DFT results

According to r²SCAN+rVV10, layered hexagonal ZnO doped with 8.33 cat% Be, held flat (in-plane lattice fixed to that of wurtzite (0001) at -2% biaxial strain, one Zn₄₄Be₄O₄₈ special quasirandom structure) has an effective coordination number of Zn of 3.4, an average bond length of Zn of 1.889 Å, an effective coordination number of Be of 3.0, an average bond length of Be of 1.521 Å, an effective coordination number of O of 2.9 and an average bond length of O of 1.809 Å.
According to r²SCAN+rVV10, wz-ZnO:Na,In with 16.7% Na and 16.7% In as percentages of all cation sites (zero stress, one Zn₃₂Na₈In₈O₄₈ special quasirandom structure (SQS)) has an effective coordination number of Zn of 3.9, an average bond length of Zn of 1.969 Å, an effective coordination number of Na of 4.0, an average bond length of Na of 2.213 Å, an effective coordination number of In of 4.0 and an average bond length of In of 2.070 Å.
At the r²SCAN+rVV10 level, layered hexagonal ZnO doped with 25 cat% Be, held flat (in-plane lattice fixed to that of wurtzite (0001) at -1% biaxial strain, one Zn₃₆Be₁₂O₄₈ special quasirandom structure) shows an effective coordination number of Zn of 3.4, an average bond length of Zn of 1.893 Å, an effective coordination number of Be of 3.0, an average bond length of Be of 1.545 Å, an effective coordination number of O of 2.6 and an average bond length of O of 1.724 Å.
At the r²SCAN+rVV10 level, cobalt-doped wurtzite ZnO (8.33% of cation sites) (zero stress, one Zn₄₄Co₄O₄₈ special quasirandom structure (SQS)) shows an effective coordination number of Zn of 4.0, an average bond length of Zn of 1.966 Å, an effective coordination number of Co of 4.0, an average bond length of Co of 1.970 Å, an effective coordination number of O of 4.0 and an average bond length of O of 1.967 Å.